Computed values

[r2SCAN] Y3Ni8Ir in No. 166: Vzz at the Ir nucleus = -25.6 ×10²¹ V/m², EFG asymmetry parameter η at the Ir site = 0.00, magnitude of CQ(Ir) = 505 MHz, highest Ir NQR frequency = 252 MHz
[r2SCAN] La2Pd3AuSn4 in No. 115: Vzz at the Au nucleus = -6.77 ×10²¹ V/m², EFG asymmetry parameter η at the Au site = 0.00
[r2SCAN] NaHg2IO6 in No. 148: Vzz at the Hg nucleus = 38.3 ×10²¹ V/m², EFG asymmetry parameter η at the Hg site = 0.00
[r2SCAN] Ba2AuZn3Ge4 in No. 115: Vzz at the Au nucleus = -4.50 ×10²¹ V/m², EFG asymmetry parameter η at the Au site = 0.00